DFT results

The F–Ba complex (F_O–Ba_Hf) in monoclinic HfO₂ (space group P2₁/c, #14) (O site with 3 Hf ligands, mean bond length 2.08 Å, net spin moment 1 μB when the charge is -2 and 0 μB when it is -3) was studied in DD-r²SCAN + one-dimensional multiphonon theory with HSE06 coupling (remark: it has rearranged away from the named sites; one charge is never the lowest (negative U); such values missed their lab check badly, and real capture can be far faster), where its direct MPE electron capture cross section at 300 K (initial charge -2) equals 1.2e-18 cm².
Os at the Ti position (Os_Ti) in rutile (TiO₂) (total spin moment of 1 μB in the +3 charge state and 2 μB in the +2 charge state) was studied in HSE06 + one-dimensional multiphonon theory (remark: depends on the cell's size; the host also self-traps holes; depends on where the coupling is taken; such values missed their lab check badly, and real capture can be far faster), where its hole-capture cross section of the +2 charge state at 300 K, direct multiphonon process equals 1.3e-15 cm², its hole-capture cross section of the +2 charge state at 150 K, direct multiphonon process equals 1.2e-15 cm², its hole-capture cross section of the +2 charge state at 450 K, direct multiphonon process equals 1.4e-15 cm², its hole trapping coefficient at 300 K via direct multiphonon emission, trap charge state +2 prior to capture equals 9.1e-09 cm³/s and its apparent activation energy E_σ for hole capture at charge +2, from the cross-section near 300 K equals 0.00 eV.
Within HSE06 + one-dimensional multiphonon theory, Ir at the Ga position (Ir_Ga) in β-Ga₂O₃ (space group C2/m, #12) (Ga site with 6 O ligands, mean bond length 2.00 Å, net spin moment 2 μB when the charge is +2 and 1 μB when it is +1) (remark: the host also self-traps holes; other routes probably dominate; the repulsion is overstated; such values missed their lab check badly, and real capture can be far faster) is found to have a hole-capture cross section of the +1 charge state at 300 K, direct multiphonon process of 1.1e-22 cm², a hole-capture cross section of the +1 charge state at 150 K, direct multiphonon process of 3.4e-24 cm², a hole-capture cross section of the +1 charge state at 450 K, direct multiphonon process of 6e-22 cm², a hole trapping coefficient at 300 K via direct multiphonon emission, trap charge state +1 prior to capture of 6.8e-16 cm³/s and an apparent activation energy E_σ for hole capture at charge +1, from the cross-section near 300 K of 0.12 eV.
Within HISS + one-dimensional multiphonon theory with HSE06 coupling, N on O's site in MgO (space group Fm-3m) (net spin 1 μB at charge +2 and 2 μB at charge +1) (remark: one charge is never the lowest (negative U); a lower electronic state was found; one vibration describes it poorly; the carrier moves to other atoms on the way, and a lower barrier may exist; other routes probably dominate; such values missed their lab check badly, and real capture can be far faster) is found to have a direct MPE electron capture cross section at 300 K (initial charge +2) of 2e-15 cm².
Sb at the In position (Sb_In) in zincblende InP (total spin moment of 0 μB in the +2 charge state and 1 μB in the +1 charge state) was studied in HSE06 + one-dimensional multiphonon theory (remark: from an extrapolated curve; such values missed their lab check badly, and real capture can be far faster), where its direct MPE electron capture cross section at 300 K (initial charge +2) equals 2.7e-13 cm², its direct MPE electron capture cross section at 150 K (initial charge +2) equals 2.9e-13 cm², its direct MPE electron capture cross section at 450 K (initial charge +2) equals 2.5e-13 cm², its electron trapping coefficient at 300 K via direct multiphonon emission, trap charge state +2 prior to capture equals 1.1e-05 cm³/s and its activation energy of the electron capture cross-section near 300 K, charge state +2 equals 0.00 eV.
Within r²SCAN + one-dimensional multiphonon theory with HSE06 coupling, Fe at the Y position (Fe_Y) in cubic Y₂O₃ (Y site in a shell of 6 O, mean radius 2.28 Å, charge states -1 and -2 with net moments of 4 μB and 3 μB respectively, the -1 state being metastable) (remark: a real capture probably passes through an excited state; such values missed their lab check badly, and real capture can be far faster) is found to have a direct MPE electron capture cross section at 300 K (initial charge -1) of 2.3e-19 cm².
Sb at the Hf position (Sb_Hf) in zircon-type HfSiO₄ (total spin moment of 0 μB in the -3 charge state and 1 μB in the -4 charge state) was studied in DD-r²SCAN + one-dimensional multiphonon theory with HSE06 coupling (remark: one charge is never the lowest (negative U); the repulsion is overstated; such values missed their lab check badly, and real capture can be far faster), where its direct MPE electron capture cross section at 300 K (initial charge -3) equals 1e-24 cm².
Mn at the Ti position (Mn_Ti) in tetragonal SrTiO₃ (total spin moment of 4 μB in the -1 charge state and 5 μB in the -2 charge state) was studied in DD-r²SCAN + one-dimensional multiphonon theory with HSE06 coupling (remark: depends on the cell's size; may include a distortion of the host itself; from an extrapolated curve; such values missed their lab check badly, and real capture can be far faster), where its direct MPE electron capture cross section at 300 K (initial charge -1) equals 8.9e-17 cm².